* Y4AlSi3 in I4/mcm: DFT-r2SCAN (remark: the magnetic order is undecided) magnetization M 0.1 μ_B/atom
* nickel monoaluminide in No. 62: DFT-r2SCAN magnetization M 0.0 μ_B/atom
* pyrite-type iridium(IV) oxide: DFT-r2SCAN magnetization M 0.2 μ_B/atom
* CoPt2 in C2/m: DFT-r2SCAN (remark: the magnetic order is undecided) magnetization M 0.9 μ_B/atom
* ZrGaAlSi (zirconium gallium aluminum silicide) in No. 119: DFT-r2SCAN magnetization M 0.0 μ_B/atom
* Cu3Hg2Be2Ga3Te10 in C2: r²SCAN+rVV10 magnetization M 0.0 μ_B/atom
* Hf₈O₁₃Se₃ in No. 1: DFT-r2SCAN magnetization M 0.0 μ_B/atom
* Ba₃Sn₂B₃O₉Br in No. 20: r²SCAN+rVV10 magnetization M 0.0 μ_B/atom
* CuAlP4 in P41: DFT-r2SCAN magnetization M 0.0 μ_B/atom
* KSc₁₂Mg₁₂B₄₂ (potassium scandium magnesium boride) in No. 189: r²SCAN+rVV10 magnetization M 0.0 μ_B/atom
* TaIn₁₇Sb₆S₃₆ in No. 6: HSEsol (remark: the magnetic order is undecided) magnetization M 0.0 μ_B/atom
* dilead trioxide in No. 161: DFT-HSE06 magnetization M 0.0 μ_B/atom